Simulation summary

When Al diffusion along the coincidence interface of Cu(111) with two sheets of graphene (matched at 12:13 surface cells, rotated by 16.1°, graphene strained by -1.5% and -1.5%) is calculated with RPBE+D4 (remark: the same calculation in r2SCAN missed its lab check; an idealized interface; its electronic state is unsure; its dispersion energy is unsure), the activation energy in the easiest direction minus the bulk value is -0.55 eV and the lowest grain-boundary diffusion activation energy relative to bulk, including the segregation energy is -0.62 eV.